{"compound": "wurtzite gallium nitride", "system": "substitutional titanium impurity at the gallium site, charge 0, spin 1/2, about Cs symmetry, nucleus: N with 3 Ga at 1.93 to 1.94 Å and 1 Ti at 2.01 Å, 2.01 Å from the atom with the most spin, mean of 2 alike", "method": "DFT-HSE06", "local p-channel spin population (PAW-sphere projection) [electrons]": -0.006}
{"compound": "Si2N2O", "space_group": "Cmc21", "system": "Al on Si's site, charge 0, spin 1/2, about C1 symmetry, nucleus: N with 2 Si at 1.76 Å and 1 Al at 1.93 Å, with the most spin", "method": "DFT-HSE06", "local p-channel spin population (PAW-sphere projection) [electrons]": 0.500}